First-principles data

amorphous TaSiAlTiOx (Ta:Si:Al:Ti = 53:21:13:13); r²SCAN+rVV10 (remark: a learned potential made the glass; this method failed its lab check; its conductivities tend to be low); harmonic Allen-Feldman heat conductivity at 300 K: 0.686 W/m-K; heat diffusivity at 300 K: 0.322 mm²/s
amorphous Si-O-N (N/(N+O) = 0.42); r²SCAN+rVV10 (remark: a learned potential made the glass; the cells have voids; this method failed its lab check; its conductivities tend to be low); harmonic Allen-Feldman heat conductivity at 300 K: 1.03 W/m-K; heat diffusivity at 300 K: 0.570 mm²/s
amorphous Zn78W15In7 oxide; r²SCAN+rVV10 (remark: a learned potential made the glass; this method failed its lab check; its conductivities tend to be low); harmonic Allen-Feldman heat conductivity at 300 K: 0.709 W/m-K; heat diffusivity at 300 K: 0.268 mm²/s
amorphous Si28Sb14Ge12Se46; r²SCAN+rVV10 (remark: a learned potential made the glass; this method failed its lab check; its conductivities tend to be low); harmonic Allen-Feldman heat conductivity at 300 K: 0.159 W/m-K; heat diffusivity at 300 K: 0.121 mm²/s
amorphous Sn-Zn-O (cation ratio Sn:Zn = 80:20); r²SCAN+rVV10 (remark: a learned potential made the glass; this method failed its lab check; its conductivities tend to be low); harmonic Allen-Feldman heat conductivity at 300 K: 0.817 W/m-K; heat diffusivity at 300 K: 0.325 mm²/s
amorphous As–Se (7 at.% As and 93 at.% Se); r²SCAN+rVV10 (remark: a learned potential made the glass; this method failed its lab check; its conductivities tend to be low); harmonic Allen-Feldman heat conductivity at 300 K: 0.132 W/m-K; heat diffusivity at 300 K: 0.104 mm²/s
amorphous C46N30Si16B8 at 2.898 g/cm³; r²SCAN+rVV10 (remark: a learned potential made the glass; the alloy has partly unmixed; this method failed its lab check; its conductivities tend to be low); harmonic Allen-Feldman heat conductivity at 300 K: 1.57 W/m-K; heat diffusivity at 300 K: 0.746 mm²/s
amorphous C76H24 at 2.646 g/cm³; r²SCAN+rVV10 (remark: a learned potential made the glass; the glass is under strong stress; this method failed its lab check; its conductivities tend to be low); harmonic Allen-Feldman heat conductivity at 300 K: 1.85 W/m-K; heat diffusivity at 300 K: 0.952 mm²/s
amorphous Se; r²SCAN+rVV10 (remark: a learned potential made the glass; this method failed its lab check; its conductivities tend to be low); harmonic Allen-Feldman heat conductivity at 300 K: 0.132 W/m-K; heat diffusivity at 300 K: 0.105 mm²/s
amorphous Si–Te (12 at.% Si and 88 at.% Te); r²SCAN+rVV10 (remark: a learned potential made the glass; this method failed its lab check; its conductivities tend to be low); harmonic Allen-Feldman heat conductivity at 300 K: 0.120 W/m-K; heat diffusivity at 300 K: 0.110 mm²/s
amorphous GeSiS (atomic ratio Ge:Si:S = 50:20:30); r²SCAN+rVV10 (remark: a learned potential made the glass; this method failed its lab check; its conductivities tend to be low); harmonic Allen-Feldman heat conductivity at 300 K: 0.310 W/m-K; heat diffusivity at 300 K: 0.193 mm²/s
amorphous SnZnGeOx (Sn:Zn:Ge = 52:28:20); r²SCAN+rVV10 (remark: a learned potential made the glass; this method failed its lab check; its conductivities tend to be low); harmonic Allen-Feldman heat conductivity at 300 K: 0.758 W/m-K; heat diffusivity at 300 K: 0.305 mm²/s
amorphous ZnInSnWOx (Zn:In:Sn:W = 41:28:24:7); r²SCAN+rVV10 (remark: a learned potential made the glass; this method failed its lab check; its conductivities tend to be low); harmonic Allen-Feldman heat conductivity at 300 K: 0.717 W/m-K; heat diffusivity at 300 K: 0.285 mm²/s
amorphous B48C37H15 at 2.484 g/cm³; r²SCAN+rVV10 (remark: a learned potential made the glass; the glass is under strong stress; this method failed its lab check; its conductivities tend to be low); harmonic Allen-Feldman heat conductivity at 300 K: 1.68 W/m-K; heat diffusivity at 300 K: 0.674 mm²/s
amorphous InAlSnOx (In:Al:Sn = 80:11:9); r²SCAN+rVV10 (remark: a learned potential made the glass; this method failed its lab check; its conductivities tend to be low); harmonic Allen-Feldman heat conductivity at 300 K: 0.767 W/m-K; heat diffusivity at 300 K: 0.311 mm²/s
amorphous Sb–Te (11 at.% Sb and 89 at.% Te); r²SCAN+rVV10 (remark: a learned potential made the glass; this method failed its lab check; its conductivities tend to be low); harmonic Allen-Feldman heat conductivity at 300 K: 0.160 W/m-K; heat diffusivity at 300 K: 0.141 mm²/s
amorphous AlSiOx (Al:Si = 90:10); r²SCAN+rVV10 (remark: a learned potential made the glass; this method failed its lab check; its conductivities tend to be low); harmonic Allen-Feldman heat conductivity at 300 K: 1.49 W/m-K; heat diffusivity at 300 K: 0.612 mm²/s
amorphous Ge–Te–Se (48 at.% Ge, 25 at.% Te and 27 at.% Se); r²SCAN+rVV10 (remark: a learned potential made the glass; this method failed its lab check; its conductivities tend to be low); harmonic Allen-Feldman heat conductivity at 300 K: 0.187 W/m-K; heat diffusivity at 300 K: 0.133 mm²/s
amorphous AlBaHfSrOx (Al:Ba:Hf:Sr = 53:22:13:12); r²SCAN+rVV10 (remark: a learned potential made the glass; this method failed its lab check; its conductivities tend to be low); harmonic Allen-Feldman heat conductivity at 300 K: 0.652 W/m-K; heat diffusivity at 300 K: 0.318 mm²/s
amorphous Ge–Si–Te (32 at.% Ge, 29 at.% Si and 39 at.% Te); r²SCAN+rVV10 (remark: a learned potential made the glass; this method failed its lab check; its conductivities tend to be low); harmonic Allen-Feldman heat conductivity at 300 K: 0.169 W/m-K; heat diffusivity at 300 K: 0.127 mm²/s
amorphous AlSiBOx (Al:Si:B = 61:25:14); r²SCAN+rVV10 (remark: a learned potential made the glass; this method failed its lab check; its conductivities tend to be low); harmonic Allen-Feldman heat conductivity at 300 K: 1.07 W/m-K; heat diffusivity at 300 K: 0.503 mm²/s
amorphous TaHfSiOx (Ta:Hf:Si = 78:17:5); r²SCAN+rVV10 (remark: a learned potential made the glass; this method failed its lab check; its conductivities tend to be low); harmonic Allen-Feldman heat conductivity at 300 K: 0.693 W/m-K; heat diffusivity at 300 K: 0.302 mm²/s
amorphous Ga–Si–Te–Se (20 at.% Ga, 34 at.% Si, 30 at.% Te and 16 at.% Se); r²SCAN+rVV10 (remark: a learned potential made the glass; this method failed its lab check; its conductivities tend to be low); harmonic Allen-Feldman heat conductivity at 300 K: 0.167 W/m-K; heat diffusivity at 300 K: 0.126 mm²/s
amorphous Si-Al-Zr-O-N (cation ratio Si:Al:Zr = 65:21:14, N/(N+O) = 0.51); r²SCAN+rVV10 (remark: a learned potential made the glass; this method failed its lab check; its conductivities tend to be low); harmonic Allen-Feldman heat conductivity at 300 K: 1.07 W/m-K; heat diffusivity at 300 K: 0.500 mm²/s
amorphous C56B30N14 at 2.801 g/cm³; r²SCAN+rVV10 (remark: a learned potential made the glass; this method failed its lab check; its conductivities tend to be low); harmonic Allen-Feldman heat conductivity at 300 K: 1.99 W/m-K; heat diffusivity at 300 K: 0.886 mm²/s
amorphous TaLuHfOx (Ta:Lu:Hf = 47:27:26); r²SCAN+rVV10 (remark: a learned potential made the glass; this method failed its lab check; its conductivities tend to be low); harmonic Allen-Feldman heat conductivity at 300 K: 0.711 W/m-K; heat diffusivity at 300 K: 0.300 mm²/s
amorphous SiBTiOx (Si:B:Ti = 50:31:19); r²SCAN+rVV10 (remark: a learned potential made the glass; this method failed its lab check; its conductivities tend to be low); harmonic Allen-Feldman heat conductivity at 300 K: 0.734 W/m-K; heat diffusivity at 300 K: 0.415 mm²/s
amorphous Si-Ba-Al-O-N (cation ratio Si:Ba:Al = 76:14:10, N/(N+O) = 0.16); r²SCAN+rVV10 (remark: a learned potential made the glass; this method failed its lab check; its conductivities tend to be low); harmonic Allen-Feldman heat conductivity at 300 K: 0.794 W/m-K; heat diffusivity at 300 K: 0.448 mm²/s
amorphous Hf-Y-O-N (cation ratio Hf:Y = 67:33, N/(N+O) = 0.22); r²SCAN+rVV10 (remark: a learned potential made the glass; this method failed its lab check; its conductivities tend to be low); harmonic Allen-Feldman heat conductivity at 300 K: 0.805 W/m-K; heat diffusivity at 300 K: 0.337 mm²/s
amorphous HfLuOx (Hf:Lu = 75:25); r²SCAN+rVV10 (remark: a learned potential made the glass; this method failed its lab check; its conductivities tend to be low); harmonic Allen-Feldman heat conductivity at 300 K: 0.797 W/m-K; heat diffusivity at 300 K: 0.319 mm²/s
amorphous LaHfAlOx (La:Hf:Al = 47:30:23); r²SCAN+rVV10 (remark: a learned potential made the glass; this method failed its lab check; its conductivities tend to be low); harmonic Allen-Feldman heat conductivity at 300 K: 0.740 W/m-K; heat diffusivity at 300 K: 0.328 mm²/s
amorphous Ga–Ge–Se (11 at.% Ga, 40 at.% Ge and 49 at.% Se); r²SCAN+rVV10 (remark: a learned potential made the glass; this method failed its lab check; its conductivities tend to be low); harmonic Allen-Feldman heat conductivity at 300 K: 0.217 W/m-K; heat diffusivity at 300 K: 0.143 mm²/s